When antipolar ZrO2 (orthorhombic, Pbca, No. 61) with site occupancies of 3.12% Sc (cation) and 1.56% Cl (anion) (cell and ions relaxed to zero stress, single Zr31ScO63Cl SQS cell) is calculated with HSE06 on r²SCAN+rVV10 geometries (remark: not checked against measurements), the highest filled level relative to the polar Pca21 phase's (aligned at the anions) is -0.09 eV and the lowest empty level relative to the polar Pca21 phase's (aligned at the anions) is -0.13 eV. We ran HSE06 on r²SCAN+rVV10 geometries on (Sc,Mo)-codoped HfO2 in the non-polar Pbcn phase, with Sc on 6.25% and Mo on 3.12% of cation sites (cell and ions relaxed to zero stress, single Hf29Sc2MoO64 SQS cell) (remark: not checked against measurements) and found that its highest filled level relative to the polar Pca21 phase's (aligned at the anions) is -0.36 eV and its lowest empty level relative to the polar Pca21 phase's (aligned at the anions) is 0.14 eV.